Computed values

GW (G0W0 from PBE) predicts that trigonal ordered CdS0.5Se0.5 (#156) has a computed bandgap of 1.52 eV.
r²SCAN gives rhombohedral YSc2In2N5 (#160) (uniaxially strained by +1.5% along [0001]) a V/N of 12.7 Å³/atom.
r²SCAN predicts that Mg2Zn3SeSTe3 (C2221) has a mh* (harmonic average over directions) of 0.375 m_0.
r2SCAN+SOC gives WGa8 (I4/mmm) (remark: doubtful: it includes the strain energy of another functional's geometry) an E_form of 0.23 eV per atom.
PBEsol+DMFT gives trigonal CoNiW2P4 (#164) (+4.5% [0001]/[1-100] shear strain) a maximum dynamically screened moment of a d shell in the paramagnetic state of 0.069 Bohr magnetons, a maximum instantaneous local moment of a d shell of 1.309 Bohr magnetons and a ratio of the quasiparticle effective mass to the band mass of 1.118.
r²SCAN predicts that monoclinic In6Te2S (#12) has a lattice parameter a of 13.36 Å, a length of lattice vector b of 4.297 Å, a unit-cell edge length c of 9.268 Å, a ρ of 6.106 g/cm³, an average distance from each atom to its closest neighbor of 2.978 Å and a β (conventional cell) of 93.41 degrees.
N12 predicts that BaSb2O6 (C2/c) has a computed smallest valence-to-conduction band gap at the same k-point of 2.622 eV.
r²SCAN predicts that BaAgPb6 (P4/mmm) has a DOS within ~0.2 eV of EF of 0.362 states/eV per atom.